Calculations on Pt2ZnHgSi4 (P-3m1) with DFT (PBEsol) (remark: doubtful: the cell and its end members may not have kept one structure) yield a ΔE$_{mix}$ vs. P$\bar{3}$m1 PtZnSi$_{2}$ and P$\bar{3}$m1 PtHgSi$_{2}$ of -5.026 meV/atom.